DFT results

An O atom (in a molecule with no bond to the surface; bonded to B and C; accepting an H bond from O; one of 3 alike) of intact adsorbed B(OMe)3 on (101)-oriented α-cristobalite SiO2 with a single-silanol surface concentration of 4.9 × 10¹⁴ cm⁻² (at a coverage of 0.61/nm²) was studied in r2SCAN on r2SCAN+rVV10 geometries, where its Bader charge of O (ground state) equals -1.38 e, its Bader charge of O (with the core hole, counting its charge) equals -0.78 e, its adsorbate's gain of Bader electrons with the core hole (which overstates the charge transfer) equals 0.08 and its range of the initial-state O 1s shifts over the like atoms (highest less lowest) equals 0.11 eV. An O atom (in C3NiO3; bonded to C; O-C 1.17 Å; one of 2 alike) of the adsorbed product of the step Ni(CO)4 → Ni(CO)3* + CO* on bare Rh(111) (coverage 1.01 per nm²) was studied in r2SCAN on r2SCAN+rVV10 geometries (remark: the product may have lower forms), where its Bader charge of O (ground state) equals -1.12 e, its Bader charge of O (with the core hole, counting its charge) equals -0.73 e and its adsorbate's gain of Bader electrons with the core hole (which overstates the charge transfer) equals 0.89.